r2SCAN ΔSCF on HSE06 geometries gives a Si atom (bonded to 1 H at 1.67 Å, 1 O at 1.70 Å, 2 Si at 2.31 to 2.32 Å and 1 Ge at 2.36 Å; bonded to the added H; 2.5 Å into the Si0.5Ge0.5 from the interface) at interstitial H (charge -1; 3.3 Å into the Si0.5Ge0.5 from the interface) in a stack of SiO2/Si0.5Ge0.5(001) strained to Si (remark: atoms' shifts narrowly missed their lab check; one small model of the interface; the alloy is an ordered stand-in; the frozen core made Si's shifts 12% too large in test molecules) a Si 2p core-level shift (CLS) referenced to the same atom in the defect-free cell of -0.98 eV.
r2SCAN ΔSCF gives an O vacancy neighboring an O vacancy in zircon-type hafnium orthosilicate (charge -2, atom: Si with 3 O at 1.71 to 1.73 Å, 1.3 Å from the defect) (remark: such values missed their lab check; the frozen core may make Si's shifts 10 to 20% too large) a binding-energy shift of the Si 2p photoemission peak from its position in the defect-free material of -2.18 eV, an initial-state contribution to the Si 2p core-level shift relative to the perfect crystal of -1.36 eV and a screening contribution to the Si 2p binding-energy shift with respect to the pristine crystal of -0.82 eV.
HSE06 ΔSCF gives an added Si atom (bonded to 4 Si at 2.18 to 2.21 Å; 0.4 Å into the 4H-SiC from the interface at the C face (000-1) of 4H-SiC) at Si on C's site (charge 0; 0.4 Å into the 4H-SiC from the interface at the C face (000-1) of 4H-SiC) in a stack of SiO2 on 4H-SiC(0001) and (000-1) (remark: atoms' shifts narrowly missed their lab check; one small model of the interface; the frozen core made Si's shifts 12% too large in test molecules) a Si 2p binding energy minus its average over interior sites of the 4H-SiC without the defect of -2.56 eV.
r2SCAN ΔSCF on HSE06 geometries predicts that a Si atom (bonded to 4 O at 1.58 to 1.70 Å; 4.7 Å from the defect's centre; 1.0 Å into the amorphous SiO2 from the interface) at an O vacancy with added 2 H (charge +4; 0.4 Å into the amorphous SiO2 from the interface) in a stack of orthorhombic Hf0.5Zr0.5O2(100) on amorphous SiO2 (remark: atoms' shifts narrowly missed their lab check; one small model of the interface; the alloy is an ordered stand-in; the passivant doesn't stay bonded at the defect; the frozen core made Si's shifts 12% too large in test molecules) has a Si 2p core-level shift with respect to the mean binding energy in the interior of a-SiO2 without the defect of 0.95 eV.
PBEsol ΔSCF on r2SCAN geometries gives a Si atom (bonded to 3 O at 1.62 to 1.68 Å and 1 Si at 2.46 Å; 1.4 Å from the defect's centre; 3.5 Å into the amorphous SiO2 from the electrode's outer plane) at an O vacancy (3.9 Å into the amorphous SiO2 from the electrode's outer plane) in a stack of TiN(001)/a-SiO2/TiN(001) (+1.7 O/nm²) (remark: atoms' shifts narrowly missed their lab check; one small model of the interface; the frozen core made Si's shifts 12% too large in test molecules) a Si 2p core-level shift (CLS) referenced to the same atom in the defect-free cell of -0.65 eV, a Si 2p initial-state shift referenced to the same atom without the defect of -0.11 eV and a final-state component of the Si 2p CLS vs. the same atom in the defect-free cell of -0.54 eV.
r2SCAN ΔSCF on HSE06 geometries predicts that a Si atom (bonded to 4 Si at 2.38 to 2.48 Å; 1.4 Å from the defect's centre; 0.4 Å into the Si from the interface) at an O vacancy (charge 0; 1.0 Å into the amorphous SiO2 from the interface) in a stack of SiO2 on Si(111) (remark: atoms' shifts narrowly missed their lab check; one small model of the interface; the frozen core made Si's shifts 12% too large in test molecules) has a Si 2p core-level shift (CLS) referenced to the same atom in the defect-free cell of -0.69 eV.
PBEsol ΔSCF on HSE06 geometries predicts that a Si atom (bonded to 4 N at 1.66 to 1.76 Å; 3.4 Å from the defect's centre; 3.3 Å into the amorphous Si3N4 from the interface at the N face (000-1) of Al0.25Ga0.75N) at an N vacancy (charge -1; 4.0 Å into the amorphous Si3N4 from the interface at the N face (000-1) of Al0.25Ga0.75N) in a stack of Si3N4 on polar Al0.25Ga0.75N surfaces (remark: atoms' shifts narrowly missed their lab check; one small model of the interface; a bond of the stack has broken; the frozen core made Si's shifts 12% too large in test molecules) has a Si 2p core-level shift (CLS) referenced to the same atom in the defect-free cell of -0.31 eV, a Si 2p initial-state shift referenced to the same atom without the defect of -0.28 eV and a final-state component of the Si 2p CLS vs. the same atom in the defect-free cell of -0.03 eV.
PBEsol ΔSCF on HSE06 geometries gives a Si atom (bonded to 3 O at 1.60 to 1.64 Å and 1 Si at 2.42 Å; 1.2 Å from the defect's centre; 1.8 Å into the amorphous SiO2 from the interface) at an O vacancy (charge 0; 0.6 Å into the amorphous SiO2 from the interface) in a stack of SiO2 on Si0.75Ge0.25(110) strained to Si (remark: atoms' shifts narrowly missed their lab check; one small model of the interface; the frozen core made Si's shifts 12% too large in test molecules; includes this model's interface dipole) a Si 2p core-level shift relative to the mean binding energy inside defect-free Si0.75Ge0.25 of 2.35 eV, a Si 2p initial-state shift with respect to the average binding energy in the interior of the Si0.75Ge0.25 without the defect of 1.09 eV and a screening part of ΔBE(Si 2p) vs. avg. BE inside defect-free Si0.75Ge0.25 of 1.26 eV.
HSE06 ΔSCF on r2SCAN geometries gives a N-for-C substitution neighboring a Si antisite on the C site in 4H-silicon carbide [P6_3mc] (4H polytype, charge -1, on the C site with 4 Si at 1.89 Å and the C site with 4 Si at 1.88 to 1.90 Å, atom: Si with 4 Si at 2.16 to 2.21 Å, part of the defect) (remark: such values missed their lab check; the frozen core may make Si's shifts 10 to 20% too large) a Si 2p core-level binding energy shift relative to the average over Si sites in the perfect crystal of -3.41 eV.
r2SCAN ΔSCF on HSE06 geometries gives a Si atom (bonded to 1 P at 2.20 Å and 3 Si at 2.37 to 2.42 Å; bonded to the added P; 1.6 Å into the Si from the interface) at a Si dangling bond (backed by two Si and one O) with P in place of the Si (charge -2; 0.4 Å into the Si from the interface) in a stack of HfO2 on Si(001) (remark: atoms' shifts narrowly missed their lab check; one small model of the interface; includes a wider rearrangement of the stack; the frozen core made Si's shifts 12% too large in test molecules) a Si 2p binding energy minus its mean over interior atoms of the silicon without the defect of -0.27 eV.
HSE06 ΔSCF gives a Si atom (bonded to 4 Si at 2.37 to 2.40 Å; 6.7 Å from the defect's centre; 1.6 Å into the Si from the Si/SiO2 interface at the channel's upper face) at interstitial H (charge -1; 2.7 Å into the amorphous SiO2 from the SiO2/ZrO2 interface nearest the channel's upper face) in a stack of film of ZrO2 on SiO2-covered Si(001) (remark: atoms' shifts narrowly missed their lab check; one small model of the interface; the frozen core made Si's shifts 12% too large in test molecules) a Si 2p core-level shift (CLS) referenced to the same atom in the defect-free cell of -0.03 eV.
r2SCAN ΔSCF on HSE06 geometries gives a Si atom (bonded to 4 O at 1.58 to 1.65 Å; 3.1 Å from the defect's centre; 6.1 Å into the amorphous SiO2 from the other interface) at an O vacancy (charge +2; 4.8 Å into the amorphous SiO2 from the interface) in a stack of amorphous Al2O3 on amorphous SiO2 (remark: atoms' shifts narrowly missed their lab check; one small model of the interface; atoms move off their sites; the frozen core made Si's shifts 12% too large in test molecules) a Si 2p core-level shift (CLS) referenced to the same atom in the defect-free cell of 1.04 eV.
r2SCAN ΔSCF gives a Si atom (bonded to 3 O at 1.65 to 1.71 Å and 1 C at 1.84 Å; bonded to the added C; 3.0 Å into the amorphous SiO2 from the electrode's outer plane) at C on O's site (1.4 Å outside the electrode's outer plane) in a stack of amorphous SiO2 between Mo(110) electrodes with 1.8 more O per nm² (remark: atoms' shifts narrowly missed their lab check; one small model of the interface; the stack has a lower, rebuilt form; the frozen core made Si's shifts 12% too large in test molecules) a Si 2p core-level shift (CLS) referenced to the same atom in the defect-free cell of -0.92 eV.
HSE06 ΔSCF gives a Si atom (bonded to 3 Si at 2.35 to 2.49 Å; 2.1 Å from the defect's centre; 0.6 Å into the Si from the interface) at a Si vacancy (charge 0; 2.0 Å into the Si from the interface) in a stack of fully strained Si0.5Ge0.5 epilayer on (001)-oriented silicon (remark: atoms' shifts narrowly missed their lab check; one small model of the interface; the frozen core made Si's shifts 12% too large in test molecules) a Si 2p core-level shift (CLS) referenced to the same atom in the defect-free cell of -0.09 eV.
r2SCAN ΔSCF predicts that Al at a substitutional site neighboring Ni in an interstitial position in Si (silicon) (charge -1, atom: Si with 3 Si at 2.34 to 2.38 Å, 1 Ni at 2.37 Å and 1 Al at 2.48 Å, 2.4 Å from the defect) (remark: such values missed their lab check; one k-point can split like atoms by about 0.3 eV; the frozen core may make Si's shifts 10 to 20% too large) has a binding-energy shift of the Si 2p photoemission peak from its position in the defect-free material of -0.73 eV, an initial-state contribution to the Si 2p core-level shift relative to the perfect crystal of -0.69 eV and a screening contribution to the Si 2p binding-energy shift with respect to the pristine crystal of -0.04 eV.
r2SCAN ΔSCF on HSE06 geometries gives a Si atom (bonded to 3 O at 1.66 to 1.69 Å and 1 Zr at 3.09 Å; 1.4 Å from the defect's centre; 0.2 Å into the amorphous SiO2 from the SiO2/Hf0.5Zr0.5O2 interface nearest the channel's lower face) at an O vacancy (charge 0; 0.9 Å into the amorphous Hf0.5Zr0.5O2 from the SiO2/Hf0.5Zr0.5O2 interface nearest the channel's lower face) in a stack of film of Hf0.5Zr0.5O2 on SiO2-covered Si(001) (remark: atoms' shifts narrowly missed their lab check; one small model of the interface; a final state kept from drawing electrons into an empty level; the frozen core made Si's shifts 12% too large in test molecules) a Si 2p core-level shift (CLS) referenced to the same atom in the defect-free cell of -1.59 eV.
PBEsol ΔSCF on HSE06 geometries gives a Si atom (bonded to 1 O at 1.69 Å and 3 Si at 2.34 to 2.54 Å; 1.3 Å from the defect's centre; 0.5 Å into the Si from the Si/SiO2 interface at the channel's lower face) at an O vacancy (charge 0; 0.2 Å into the Si from the Si/SiO2 interface at the channel's lower face) in a stack of HfO2/SiO2 on Si(001) (remark: atoms' shifts narrowly missed their lab check; one small model of the interface; the frozen core made Si's shifts 12% too large in test molecules) a Si 2p core-level shift (CLS) referenced to the same atom in the defect-free cell of -0.59 eV, a Si 2p initial-state shift referenced to the same atom without the defect of -0.17 eV and a final-state component of the Si 2p CLS vs. the same atom in the defect-free cell of -0.42 eV.
PBEsol ΔSCF on HSE06 geometries gives a Si atom (bonded to 4 Si at 2.33 to 2.47 Å; 4.1 Å from the defect's centre; 5.2 Å into the Si from the interface) at interstitial H (charge -1; 7.4 Å into the Si from the interface) in a stack of Si4O5N2 on Si(001) (remark: atoms' shifts narrowly missed their lab check; one small model of the interface; the frozen core made Si's shifts 12% too large in test molecules) a Si 2p core-level shift (CLS) referenced to the same atom in the defect-free cell of -0.61 eV, a Si 2p initial-state shift referenced to the same atom without the defect of -0.51 eV and a final-state component of the Si 2p CLS vs. the same atom in the defect-free cell of -0.10 eV.
PBEsol ΔSCF on HSE06 geometries gives a Si atom (bonded to 4 O at 1.66 to 1.79 Å and 1 N at 1.71 Å; bonded to the added O; 0.2 Å into the amorphous SiO2 from the interface) at interstitial O (charge -2; 0.8 Å into the amorphous SiO2 from the interface) in a stack of SiO2 on Si3N4 (remark: atoms' shifts narrowly missed their lab check; one small model of the interface; atoms move off their sites; the frozen core made Si's shifts 12% too large in test molecules) a Si 2p core-level shift (CLS) referenced to the same atom in the defect-free cell of -1.95 eV, a Si 2p initial-state shift referenced to the same atom without the defect of -1.77 eV and a final-state component of the Si 2p CLS vs. the same atom in the defect-free cell of -0.18 eV.